Sc4Pd2CuGa (R-3m), (0001) surface, ending in Cu over Sc and, on the other side, ending in Sc over Pd; DFT-r2SCAN; average surface energy 1.49 J m-2; azimuthally averaged mean surface stress (tensile > 0) 1.4 N/m
monoclinic BiRuO4 (C2/c, No. 15), (110)-oriented surface, O-terminated, with Ru beneath and, on the other side, O-terminated, with Bi beneath; DFT-r2SCAN; average surface energy 0.92 J m-2; azimuthally averaged mean surface stress (tensile > 0) -1.9 N/m
cubic Li23Sr6 (Fm-3m, No. 225), (111)-oriented surface, terminated by 3 Li, with Li beneath and, on the other side, terminated by 3 Sr, with 3 Li beneath; DFT-r2SCAN; average surface energy 0.45 J m-2; azimuthally averaged mean surface stress (tensile > 0) 0.2 N/m
monoclinic Ca2TiNbO6 (P21/m, No. 11), (010)-oriented surface, Ca2O2-terminated, with 2 O beneath and, on the other side, terminated by 2 O, with TiNb beneath; DFT-r2SCAN; average surface energy 1.32 J m-2; azimuthally averaged mean surface stress (tensile > 0) 0.6 N/m
monoclinic SrMoSiO5 (C2/c, No. 15), (11-1)-oriented surface, Sr-terminated, with O beneath and, on the other side, O-terminated, with Mo beneath; r2SCAN+U; average surface energy 1.23 J m-2; energy of the lowest unoccupied surface state below the CBM 0.25 eV; azimuthally averaged mean surface stress (tensile > 0) 0.2 N/m
tetragonal LiSr4Si4N8F (P4nc, No. 104), (101)-oriented surface, terminated by half a plane of F, with Sr beneath and, on the other side, terminated by SrF0.5 (out of SrF), with N beneath; DFT-r2SCAN; average surface energy 1.54 J m-2; azimuthally averaged mean surface stress (tensile > 0) 0.7 N/m
orthorhombic ZrTi (Amm2, No. 38), (100)-oriented surface, Zr2Ti3-terminated, with Zr3Ti2 beneath and, on the other side, Zr3Ti2-terminated, with Zr2Ti3 beneath; DFT-r2SCAN; average surface energy 1.90 J m-2; azimuthally averaged mean surface stress (tensile > 0) 1.7 N/m
orthorhombic barium aluminum oxide (P212121, No. 19), (010)-oriented surface, Ba2O2-terminated, with 2 Al beneath and, on the other side, terminated by 2 Al, with 2 O, pattern: 2 of 2 that end so beneath; DFT-r2SCAN; average surface energy 1.22 J m-2; E − E_VBM of occupied surface states 0.88 eV; azimuthally averaged mean surface stress (tensile > 0) -0.1 N/m
tetragonal ScZrTi2As2 (I4mm, No. 107), (103)-oriented surface, As-terminated, with Zr beneath and, on the other side, Ti-terminated, with As and Sc beneath; DFT-r2SCAN; average surface energy 1.83 J m-2; azimuthally averaged mean surface stress (tensile > 0) 1.5 N/m
hexagonal Ba5Ga5Sn (P-6m2, No. 187), (10-10)-oriented surface, terminated by 2 Ba, with 2 Ga beneath and, on the other side, Ga-terminated, with Ba2Sn beneath; DFT-r2SCAN; average surface energy 0.66 J m-2; azimuthally averaged mean surface stress (tensile > 0) 0.2 N/m
La3Bi5O12 (I-43m), (211) surface, ending in La2Bi2O over O and, on the other side, ending in 2 La over Bi2O4; DFT-r2SCAN; average surface energy 0.81 J m-2; E − E_VBM of occupied surface states 0.43 eV; energy of the lowest unoccupied surface state below the CBM 1.05 eV; azimuthally averaged mean surface stress (tensile > 0) 0.3 N/m
CsCl-type GdCd (Pm-3m), (111) surface, ending in Cd over Gd and, on the other side, ending in Gd over Cd; DFT-r2SCAN; average surface energy 1.11 J m-2; azimuthally averaged mean surface stress (tensile > 0) 0.7 N/m
tetragonal Zr6CON (P42nm, No. 102), (101)-oriented surface, Zr-terminated, with O, Zr, Zr and C beneath and, on the other side, Zr-terminated, with N, Zr, Zr and C beneath; DFT-r2SCAN; average surface energy 2.01 J m-2; azimuthally averaged mean surface stress (tensile > 0) 1.7 N/m
Co2N (Pnnm), (101) surface, ending in Co over N; DFT-r2SCAN; average surface energy 1.14 J m-2; azimuthally averaged mean surface stress (tensile > 0) 0.2 N/m
monoclinic Ba2NdBiO6 (C2/m, No. 12), (11-1)-oriented surface, O-terminated, with NdBiO2 beneath and, on the other side, Ba2O-terminated, with O beneath; DFT-r2SCAN; average surface energy 0.94 J m-2; E − E_VBM of occupied surface states 0.28 eV; energy of the lowest unoccupied surface state below the CBM 0.86 eV; azimuthally averaged mean surface stress (tensile > 0) 0.8 N/m
tetragonal Cu2MnGaS4 (I-42m, No. 121), (101)-oriented surface, terminated by half a plane of S, with Mn beneath and, on the other side, terminated by half a plane of S, with Cu beneath; DFT-r2SCAN; average surface energy 0.73 J m-2; azimuthally averaged mean surface stress (tensile > 0) 0.2 N/m
tetragonal NiIrO4 (I41md, No. 109), (101)-oriented surface, Ni-terminated, with O beneath and, on the other side, O-terminated, with IrO2, O and Ir beneath; DFT-r2SCAN; average surface energy 1.52 J m-2; azimuthally averaged mean surface stress (tensile > 0) -0.4 N/m
orthorhombic Sc2NiIrAl4 (Amm2, No. 38), (100)-oriented surface, terminated by half a plane of Al, with ScNi beneath and, on the other side, terminated by half a plane of Al, with Al and ScIr beneath; DFT-r2SCAN; average surface energy 1.95 J m-2; azimuthally averaged mean surface stress (tensile > 0) 1.2 N/m
tetragonal Ta6MoPt (I4/mmm, No. 139), (101)-oriented surface, Pt-terminated, with Ta beneath and, on the other side, Ta-terminated, with Ta, Ta and Mo beneath; DFT-r2SCAN; average surface energy 3.04 J m-2; azimuthally averaged mean surface stress (tensile > 0) 3.3 N/m
Ta4VMn5 (P4/mmm), (001) surface, ending in Ta over Mn, Ta, Mn, Ta and Mn and, on the other side, ending in Mn over V; DFT-r2SCAN; average surface energy 2.31 J m-2; azimuthally averaged mean surface stress (tensile > 0) 3.2 N/m
hexagonal ZrRuAs (P-62m, No. 189), (0001)-oriented surface, Zr3As-terminated, with Ru3As2 beneath and, on the other side, Ru3As2-terminated, with Zr3As beneath; DFT-r2SCAN; average surface energy 2.11 J m-2; azimuthally averaged mean surface stress (tensile > 0) 1.1 N/m
orthorhombic Ca2Pt2Cd (Immm, No. 71), (101)-oriented surface, Cd-terminated, with Ca beneath and, on the other side, Ca-terminated, with 2 Pt beneath; DFT-r2SCAN; average surface energy 1.00 J m-2; azimuthally averaged mean surface stress (tensile > 0) 1.4 N/m
cubic Ca19In8N7 (Fm-3m, No. 225), (111)-oriented surface, N-terminated, with Ca6In3 beneath and, on the other side, Ca6In3-terminated, with 3 N beneath; DFT-r2SCAN; average surface energy 0.85 J m-2; azimuthally averaged mean surface stress (tensile > 0) -0.2 N/m
tetragonal Sr2CaPd4Sb3 (P-4m2, No. 115), (100)-oriented surface, SrCaPd2Sb-terminated, with SrPd2Sb2 beneath and, on the other side, SrPd2Sb2-terminated, with SrCaPd2Sb beneath; DFT-r2SCAN; average surface energy 0.84 J m-2; azimuthally averaged mean surface stress (tensile > 0) 0.9 N/m